{"compound": "bare Rh(111) surface relative to amorphous SiO2 with 4.1 OH nm⁻²", "system": "initial uptake of MoCl5 with no inhibitor, precursor pressure of 10 Pa", "method": "transition-state theory on rev-vdW-DF2//r2SCAN+rVV10 (no better than guessing on published processes)", "remark": "this method missed its lab check on sticking probabilities; first steps on ideal surfaces, not a film's selectivity; one patch of a glass that a learned potential made; the slab has a lower form; this approach missed its lab check on selectivity; uptake on Rh(111) may be too high; uptake on SiO2 may be too low", "lg of the substrate-to-substrate uptake rate ratio, Rh(111) divided by SiO2, T = 250 °C": 2.0, "lg of the substrate-to-substrate uptake rate ratio, Rh(111) divided by SiO2, T = 400 °C": 2.5, "lg of the substrate-to-substrate uptake rate ratio, Rh(111) divided by SiO2, T = 550 °C": 2.8}